First-principles data

When a (112̄0) slab of GaAl₃P₃As [P3m1] (thickness t = 7.8 Å) is calculated with TM, the electron affinity is 3.9 eV.

We ran r2SCAN+rVV10 on a (112̄0) slab of MoRhCo₂ [P3m1] (thickness t = 4.0 Å) (remark: doubtful: it includes the strain energy of another functional's geometry) and found that its surface energy is 2.7 J/m^2.

When a (010) film of HfAuN (approximately 10 Å thick, indexed in the ordered unit cell, with Ag on the outermost Au sites) is calculated with optB88-vdW (remark: doubtful), the E_vac − EF is 3.9 eV.

When a neutral P vacancy (site 1 of 3) in InAl5P3Sb3 [P3m1] (48-atom cell) is calculated with HISS, the computed occupied-unoccupied gap is 0.000 eV.

We ran MS-PBEl on VMn₂Co [Fm3̄m] (remark: doubtful) and found that its net spin moment is 1.1 μB per atom.

We ran PET-OMAD-S (machine-learned potential) on In4NPAs2 [Pmm2] and found that its elastic Debye temperature θD is 265.4 K.

When Ti₃Se [I4̄] is calculated with TM, the computed energy band gap is 0.0 eV.

When a (101) slab of NbSiSb [P4/nmm] (thickness t = 13.3 Å) is calculated with r2SCAN+SOC (remark: doubtful: it includes the strain energy of another functional's geometry), the surface energy is 1.7 J/m^2.